DFT results

[HSE06 on r2SCAN geometries] amorphous InGaZnO4 (cooled at 270 K/ps), Ga atom (bonded to 4 O at 1.78 to 1.86 Å), defect-free, quenched sample 7 (remark: such values missed their lab check; a learned potential made the glass): quadrupole coupling C_Q of ⁷¹Ga = -15.5 MHz